{"formula": "V2C (vanadium hemicarbide)", "sg": "P-3m1", "observed": "V2C (phase not stated): formation enthalpy -147.28 kJ/mol (298 K)", "xc": "DFT (PBEsol)", "formation enthalpy [eV atom⁻¹]": -0.54}
{"formula": "C3H3N7O3", "sg": "P-1", "xc": "r2SCAN+D3(BJ)", "formation enthalpy [eV atom⁻¹]": 0.03}
{"formula": "Ni6Mn5Fe", "sg": "C2/m", "xc": "HSE06 hybrid DFT", "remark": "doubtful: it relaxed to a cell whose proportions differ from the given one's by over 8%", "formation enthalpy [eV atom⁻¹]": -0.22}
{"formula": "MoNb5Co4Ni2", "sg": "Imm2", "xc": "PET-OMat-S (machine-learned potential)", "formation enthalpy [eV atom⁻¹]": -0.04}
{"formula": "Mg2La3LuO8", "sg": "Amm2", "xc": "DFT (PBEsol)", "formation enthalpy [eV atom⁻¹]": -3.21}
{"formula": "ordered FrPdBr1.5Cl1.5", "sg": "R-3m", "xc": "r2SCAN meta-GGA", "formation enthalpy [eV atom⁻¹]": -1.23}
{"formula": "Y4Pd2ZnGa", "sg": "R-3m", "xc": "r2SCAN+rVV10", "formation enthalpy [eV atom⁻¹]": -0.71}
{"formula": "Ti2Co3Ir", "sg": "R-3m", "xc": "MS-B86bl", "formation enthalpy [eV atom⁻¹]": -0.39}